According to r2SCAN+rVV10 with HSE06 band edges, In on Sn's site in SnGe7Te8 (space group R3m) has a trap level E_t − E_v (0/1−) of 0.00 eV and a trap depth E_c − E_t (0/1−) of 0.55 eV. According to HSE06, Zr_i in cubic perovskite BaZrO3 (remark: further charges may be stable) has a trap level E_t − E_v (4+/2+) of 3.77 eV and a trap depth E_c − E_t (4+/2+) of 0.92 eV. At the r²SCAN level, Ni_Si in a-O66.67Hf16.67Si16.67 (mean over sites) (remark: the same calculation in HSE06 failed its lab check; a learned potential made the glass) shows a trap level E_t − E_v (0/1−) of 0.80 eV, a trap level E_t − E_v (1−/2−) of 2.31 eV and a trap level E_t − E_v (2−/3−) of 4.42 eV. According to HSE06, Va_As in Na8GeAs4 (space group Fd-3m) has a trap level E_t − E_v (2+/1+) of 0.12 eV, a trap depth E_c − E_t (2+/1+) of 0.58 eV, a trap level E_t − E_v (1+/0) of 0.68 eV and a trap depth E_c − E_t (1+/0) of 0.02 eV. At the r2SCAN with HSE06 band edges level, S_O in scheelite-type CaSeO4 shows a trap level E_t − E_v (4+/3+) of 1.50 eV and a trap depth E_c − E_t (4+/3+) of 4.28 eV. At the HSE06 level, Cu_Ti in Cu2TiSe3 (space group C2/m) (remark: further charges may be stable) shows a trap level E_t − E_v (1−/2−) of 0.37 eV and a trap depth E_c − E_t (1−/2−) of 0.47 eV. In experiments on SiC (4H, P63mc), the defect level below the conduction band is 53 meV (for P, 300 K, donor, hexagonal site). At the HSE06 level, P on Si's site in 4H-SiC (space group P63mc) (site 2a at 0 0 0) (remark: further charges may be stable) shows a trap level E_t − E_v (1+/0) of 3.09 eV. According to r2SCAN with HSE06 band edges, W_As in Ba3(AsO4)2 (space group R-3m) has a trap level E_t − E_v (1+/0) of 4.99 eV, a trap depth E_c − E_t (1+/0) of 1.29 eV, a trap level E_t − E_v (0/1−) of 5.23 eV and a trap depth E_c − E_t (0/1−) of 1.05 eV.